{"formula": "SiO₂/strained-Si₀.₅Ge₀.₅(001) (in-plane lattice constant of Si)", "case": "Si atom (bonded to 2 Si at 2.33 to 2.34 Å and 1 Ge at 2.38 Å; 0.0 Å from the defect's centre; 0.7 Å into the Si0.5Ge0.5 from the interface) at a Si dangling bond (backed by two Si and one Ge, a model of the Pb1 centre) (charge -1; 0.7 Å into the Si0.5Ge0.5 from the interface) in a stack", "xc": "PBEsol ΔSCF on HSE06 geometries", "remark": "atoms' shifts narrowly missed their lab check; one small model of the interface; the alloy is an ordered stand-in; the frozen core made Si's shifts 12% too large in test molecules", "shift in the silicon 2p core-electron binding energy from its mean inside the pristine Si₀.₅Ge₀.₅ [eV]": -1.40, "initial-state contribution to the Si 2p core-level shift relative to the mean line position inside defect-free Si₀.₅Ge₀.₅ [eV]": -1.53, "Si 2p final-state shift vs. the average peak position in the interior of the pristine Si₀.₅Ge₀.₅ [eV]": 0.13}
{"formula": "HCOOH* → HCOO* + H* on acac-precovered Rh(111) (1.9 acac/nm²)", "case": "1.57 nm² cell, acac: acetylacetonate", "xc": "rev-vdW-DF2", "remark": "this method missed its lab check on clean surfaces' barriers", "E_TS − E_IS, with the adsorbed reactant as initial state [eV]": 0.27, "reverse barrier height, E_b,rev, from products at infinite separation on the surface [eV]": 0.82}
{"formula": "the gas-phase reaction CH3CH2NCH2 → C2H5 + CH2N", "xc": "a collision-limit estimate on r²SCAN-D4//PBE0-D3(BJ) with Lindemann falloff", "remark": "not checked against measurements", "common logarithm of an upper bound to k in s⁻¹ at 300 °C, N₂ bath gas at 100 Pa": -6.3}
{"formula": "gaseous ZrF2(NMe2)", "case": "name: (dimethylamido)difluorozirconium", "xc": "binary-encounter-Bethe (BEB) theory on G0W0 levels//ωB97X-D3(BJ)", "remark": "not checked against measurements", "total electron ionization cross section at 8 eV [Å²]": 0.208, "total electron ionization cross section at 10 eV [Å²]": 0.667, "total electron ionization cross section at 12 eV [Å²]": 1.26, "total electron ionization cross section at 15 eV [Å²]": 2.38, "total electron ionization cross section at 20 eV [Å²]": 5.45, "total electron ionization cross section at 30 eV [Å²]": 9.99}
{"formula": "monoclinic hafnium(IV) oxide", "case": "In_Hf–S_O complex, charge 0, spin 1/2, on the O site with 3 Hf at a mean 2.08 Å, about C1 symmetry, nucleus: Hf with 6 O at 2.07 to 2.19 Å and 1 S at 2.46 Å, 2.46 Å from the atom with the most spin", "xc": "DD-PBE0 on HSE06 geometries", "remark": "this charge is never the stable one", "spin-up minus spin-down electron count in the atom's Voronoi cell [electrons]": 0.000}
{"formula": "hydroxyl-covered wurtzite-type ZnO(0001) bearing 5.6 bridge-bonded OH groups per square nanometer", "case": "O atom (in OH; bonded to H, and to 3 Zn of the surface) of reacted HCOOH (split into OH (on Zn) and CHO (on O and Zn)), surface concentration Γ = 0.92 nm⁻²", "xc": "r²SCAN ΔSCF on r²SCAN+rVV10 geometries", "remark": "not checked against measurements; the slab has an unscreened polarization field; other products may be lower", "O 1s core-level shift (CLS) from the O with H and C as bonded neighbors in an isolated HCOOH molecule [eV]": -6.25, "initial-state effect on the oxygen 1s binding-energy shift with respect to O bound to H and C in gas-phase HCOOH [eV]": -3.64, "screening part of the O 1s BE shift vs. the O with H and C neighbors in gaseous HCOOH [eV]": -2.61}
{"formula": "bare MgO(100)", "case": "surface Mg atom (bonded to 4 O, and to F of the adsorbate; 0.1 Å below the adsorbate-free surface's top heavy atom; one of 2 alike) beside the adsorbed product of the step WF6 → WF5* + F*, coverage 0.71 per nm²", "xc": "r²SCAN ΔSCF on r²SCAN+rVV10 geometries", "remark": "its lab check passed, but had no case like this; its calibration, in a metal, may not carry over; the product may have lower forms", "BE(Mg 2p3/2) relative to E_vac of the surface prior to adsorption (single-line experimental calibration) [eV]": 54.33}
{"formula": "In-Ga-Zn oxide (amorphous, 1:3:2 metal atomic ratio)", "case": "O atom (bonded to 1 Ga and 2 Zn; 3.44 Å from the defect) at an O vacancy with one H 3.6 Å away (charge -1; as H on metal; the missing O was bonded to 1 Ga and 3 Zn; the metals nearest to the vacant site are Zn at 1.2 Å, Ga at 1.6 Å, Zn at 2.4 Å, Ga at 3.0 Å and Ga at 3.5 Å)", "xc": "LAK on r²SCAN geometries", "remark": "such values missed their lab check; a learned potential made the glass; metals trap two of the electrons, and in HSE06 such forms are almost never as stable as charge +1", "¹⁷O quadrupolar coupling constant C_Q [MHz]": 4.81}
{"formula": "CH3 adsorbed on Si-terminated tetragonal MoSi2(112) precovered with 3.6 (Cp) per nm²", "case": "1.65 nm² cell", "xc": "optB88-vdW//rev-vdW-DF2", "remark": "the same calculation in rev-vdW-DF2 missed its lab check on clean surfaces; the search may have missed a lower arrangement of the layer", "chemisorption or physisorption energy (negative if bound) [eV]": -2.32}
{"formula": "migration of the H atom deeper into Cu at its (100) surface", "case": "weakest-bound atom of a 10.2 atoms/nm² H adlayer (6 per supercell), from its preferred adsorption site to its preferred subsurface site in the top 2.15 Å, others still adsorbed", "xc": "BEEF-vdW on rescaled rev-vdW-DF2 geometries", "remark": "not checked against measurements; metastable, as a structure with another adatom moved lies lower; a lower minimum on the outer side makes the barrier from there higher; the saddle leads to a state with another adatom moved", "overall barrier height excluding zero-point energy [eV]": 0.20}
{"formula": "O interstitial at the asymmetric Σ27 (1 -4 1)/(-11 -4 5) grain boundary in fcc Ir (35.4° misorientation)", "case": "MLFF-screened site, rank 112 out of 123 counting from the most stable, areal solute concentration 1.06 atoms/nm²", "xc": "RPBE", "remark": "not checked against measurements", "ΔE_seg (reference: solute at its most stable site in bulk Ir, negative = favourable) [eV]": 0.38}
{"formula": "amorphous ternary oxide containing indium and zinc in a mole ratio of 2 to 1", "case": "In atom (neighbours O at 2.09, 2.12, 2.19, 2.21, 2.26 and 2.52 Å; nearest metal Zn at 3.13 Å; 6.17 Å from the defect) at an O vacancy holding one H (charge 0; as H on metal; the missing O was bonded to 2 In and 2 Zn; nearest metals Zn at 1.8 Å, Zn at 2.1 Å, In at 2.5 Å, In at 2.8 Å and In at 3.1 Å)", "xc": "r2SCAN", "remark": "a learned potential made the glass; it may ionize in a larger cell; this form is never the stable one in HSE06", "s-orbital spin population in the atom's PAW sphere [electrons]": 0.003, "atomic p spin population (PAW sphere) [electrons]": 0.001, "on-site d spin population (PAW sphere) [electrons]": 0.000}